Compound	Symmetry	System	Method	Remark	Result
monoclinic Ag2MgS2SiTe2	C2, no. 5	-	DFT (PBEsol)	-	transverse speed of sound in a polycrystal 1.743 km/s; elastic Debye temperature 199.4 K
rhombohedral HfN2NbZr	R3m, no. 160	B on the N site (B(N)) (next to 3 Hf and 3 Zr), 12.5% B	SG4	-	density of states within about 0.4 eV of the Fermi level 0.383 states/eV per atom
tetragonal NiRuSi2Sr	I-4m2, no. 119	(1 0 0) surface plane, 6.0 Å film	r2SCAN meta-GGA	-	mean distance to the nearest neighbour 2.461 Å; distance between the film's outermost nuclei 4.649 Å; shortest distance between two atoms 2.199 Å
orthorhombic AuIn3SbSn	Pmm2, no. 25	Ga on the Sn site (Ga(Sn)), 1 in 4	HSE06 hybrid DFT	-	density of states within about 0.4 eV of the Fermi level 0.400 states/eV per atom
L12 MnPt3	Pm-3m	Co substituting for Mn, 11.1% Co	PBEsol+DMFT	-	largest lasting moment of a d shell in the paramagnet 3.892 μB; largest instantaneous moment of a d shell 4.007 μB
orthorhombic S2Se2SnTi	Imm2, no. 44	(1 1 0) surface plane, 15.3 Å film	MVS	-	electron affinity 5.6 eV
orthorhombic Ca2FH3	Pmc2_1, no. 26	-	SevenNet-l3i5+D3(BJ) (machine-learned potential)	-	shear modulus (Hill average) 26.51 GPa; Young's modulus (Hill average) 68.61 GPa; highest zone-centre vibration of the computed cell 1138 cm⁻¹; energy of mixing from CaF2 and CaH2 in the Pnma structure 49.12 meV/atom; Poisson's ratio (Hill average) 0.294; longitudinal speed of sound in a polycrystal 6.204 km/s
trigonal Bi2Ca2Se5	P-3m1, no. 164	-	N12-SX	-	calculated widest gap near the Fermi level 1.559 eV; calculated gap between filled and empty levels 1.559 eV
tetragonal AlTe4Zn2	P-42m, no. 111	Ni on the Zn site (Ni(Zn)), 1 in 8	HSE06 hybrid DFT	doubtful: it includes the strain energy of another functional's geometry	substitution energy 0.7 eV
IrAsTe	Pmn21	neutral Ir-on-Te antisite, 24-atom cell, from the pure elements	DFT (PBEsol)	-	formation energy 3.1 eV
tetragonal CaGaGePd2	P4/nmm, no. 129	(1 0 0) surface plane, 8.3 Å film	HSE06 hybrid DFT	doubtful: it includes the strain energy of another functional's geometry	surface energy 1.0 J/m²
orthorhombic Hg2S5Zn3	Imm2, no. 44	-	r2SCAN+rVV10	doubtful: it includes the strain energy of another functional's geometry	formation energy -0.7 eV per atom